PBEsol, with the gap widened to HSE06's predicts that zinc-blende ZnSe has a high-frequency dielectric constant with the band gap corrected to the HSE06 value of 6.2 and an ε_static (E_g widened to the HSE06 value) of 9.3.

PBEsol, with the gap widened to HSE06's predicts that SrSn3S4 in R3m, rhombohedral (carriers: holes) has a high-frequency dielectric constant with the band gap corrected to the HSE06 value of 9.3 and an ε_static (E_g widened to the HSE06 value) of 20.3.

PBEsol, with the gap widened to HSE06's gives K3SmO3 in Imma, orthorhombic (remark: 4f levels left out) a high-frequency dielectric constant with the band gap corrected to the HSE06 value of 3.0 and an ε_static (E_g widened to the HSE06 value) of 11.5.

PBEsol, with the gap widened to HSE06's gives BaSn3O4 in P-62c, hexagonal a high-frequency dielectric constant with the band gap corrected to the HSE06 value of 5.4 and an ε_static (E_g widened to the HSE06 value) of 14.1.

PBEsol, with the gap widened to HSE06's gives ZnAl2GeN4 in I-42m a high-frequency dielectric constant with the band gap corrected to the HSE06 value of 4.6 and an ε_static (E_g widened to the HSE06 value) of 8.7.

PBEsol, with the gap widened to HSE06's predicts that Bi2OSe2 in P4/nmm, tetragonal has a high-frequency dielectric constant with the band gap corrected to the HSE06 value of 16.1 and an ε_static (E_g widened to the HSE06 value) of 118.2.

PBEsol, with the gap widened to HSE06's gives Zn4OS3 in P-43m a high-frequency dielectric constant with the band gap corrected to the HSE06 value of 5.2 and an ε_static (E_g widened to the HSE06 value) of 9.4.

PBEsol, with the gap widened to HSE06's gives HgAs2O6 in P-31m, trigonal a high-frequency dielectric constant with the band gap corrected to the HSE06 value of 4.1 and an ε_static (E_g widened to the HSE06 value) of 13.3.

PBEsol, with the gap widened to HSE06's gives chalcopyrite copper aluminum selenide a high-frequency dielectric constant with the band gap corrected to the HSE06 value of 6.4 and an ε_static (E_g widened to the HSE06 value) of 8.4.

PBEsol, with the gap widened to HSE06's predicts that MgZnS2 in Pna21 (carriers: electrons) has a high-frequency dielectric constant with the band gap corrected to the HSE06 value of 4.4 and an ε_static (E_g widened to the HSE06 value) of 7.2.

PBEsol, with the gap widened to HSE06's gives chalcopyrite AgAlS2 in I-42d a high-frequency dielectric constant with the band gap corrected to the HSE06 value of 5.1 and an ε_static (E_g widened to the HSE06 value) of 7.6.

PBEsol, with the gap widened to HSE06's predicts that CuPN2 in I-42d, tetragonal has a high-frequency dielectric constant with the band gap corrected to the HSE06 value of 5.7 and an ε_static (E_g widened to the HSE06 value) of 10.1.

PBEsol, with the gap widened to HSE06's gives ordered ZnTe0.5S0.5 in P-4m2, tetragonal a high-frequency dielectric constant with the band gap corrected to the HSE06 value of 6.5 and an ε_static (E_g widened to the HSE06 value) of 9.7.

PBEsol, with the gap widened to HSE06's gives AgZn2InS4 in I-4, tetragonal (carriers: electrons) a high-frequency dielectric constant with the band gap corrected to the HSE06 value of 5.7 and an ε_static (E_g widened to the HSE06 value) of 9.3.

PBEsol, with the gap widened to HSE06's gives BaMg2P2 in P-3m1 a high-frequency dielectric constant with the band gap corrected to the HSE06 value of 7.7 and an ε_static (E_g widened to the HSE06 value) of 16.5.

PBEsol, with the gap widened to HSE06's predicts that RbMg4As2P in P4/mmm, tetragonal has a high-frequency dielectric constant with the band gap corrected to the HSE06 value of 6.5 and an ε_static (E_g widened to the HSE06 value) of 13.9.